| Compound | System | Method | Remark | Result |
|---|---|---|---|---|
| Si(110) slab with the remaining surface sites capped by H atoms | reaction SiH2Br2(g) → SiH2Br* + Br* (dissociative adsorption) at two bonded surface atoms (bare Si and bare Si), 1.25 nm² surface cell | HSE06-D3(BJ)//r2SCAN+rVV10 with a CCSD(T) cluster correction | not checked against measurements | E_ads before reaction (negative = bound) -0.52 eV; reaction energy relative to the separated reactants -2.69 eV |
| hydroxylated α-quartz SiO2(0001) (9.7 geminal silanols/nm²) | etch step (*O)2SiF2 + CH3F(g) → (*O)SiF3 + *OCH3 (CH3F breaking the Si-O back bond), 1.44 nm² supercell | HSE06-D3(BJ)//r2SCAN+rVV10 with a ωB97M-V cluster correction | not checked against measurements | E_ads of the reactant (negative if bound) -0.40 eV; reaction energy from separated reactants to product 1.55 eV |